Formula, Symmetry, Case, Method, Remark, A_iso(¹⁷⁷Hf) [MHz], Dipolar ¹⁷⁷Hf hyperfine coupling constant T (A∥ = a_iso + 2T) [MHz]
monoclinic HfO2, P21/c, "Ba on Hf's site next to W on Hf's site, charge -1, spin 1/2, about C1 symmetry, nucleus: Hf with 7 O at 2.06 to 2.23 Å, 3.85 Å from the atom with the most spin", r2SCAN on HSE06 geometries, hardly checked against measurements for such a metal; the isotropic part lacks core polarization, 18.3, 1.03